First-principles data

orthorhombic HfSiO4 [Cmmm] | WC | m_e* 0.52 m_e
Be2Zn5S7 [R3m], +2% biaxial strain in the (0001) plane | r2SCAN | m_e* 0.26 m_e
orthorhombic SbNO [I212121] | HLE17 | m_e* 0.71 m_e
monoclinic C14H14Cl2N2O4Pt [C2/c], at 4.5 GPa | HSE06+D3 | m_e* 2.75 m_e
triclinic C7H8O2Te [P-1], at 4 GPa | rev-vdW-DF2 | m_e* 1.49 m_e
monoclinic C6H4BCl3N2Te [C2/m], on the lattice of C6H4BCl3N2Se | r²SCAN+D3(BJ)+SOC | m_e* 1.89 m_e
rhombohedral MnNa2TeO6 [R3], spins ferromagnetic | TM (remark: doubtful) | m_e* 1.13 m_e
tetragonal Hf2LaNaO6 [P4/mmm] | r2SCAN (remark: doubtful) | m_e* 1.19 m_e
monoclinic InTlCl6 [C2], -1.2% biaxial strain in the (001) plane | mBEEF | m_e* 1.10 m_e
ZrMo2O8 [P-3m1] | SCAN+rVV10 | m_e* 0.85 m_e
rhombohedral CS14 [R-3m] | rVV10 | m_e* 0.49 m_e
monoclinic Sr6TeS4Se [C2/m], at 1 GPa | r2SCAN (remark: doubtful) | m_e* 0.40 m_e
NaBiSTe [R3m] | optPBE-vdW | m_e* 0.17 m_e
HgBr3 [C2] | TASK | m_e* 0.97 m_e
orthorhombic C4H6N2Te2Ge [Pmmn] | rVV10 (remark: doubtful: it relaxed to a cell whose proportions differ from the given one's by over 8%) | m_e* 1.17 m_e
rhombohedral Nb2Pb3O8 [R-3m] | LDA | m_e* 1.78 m_e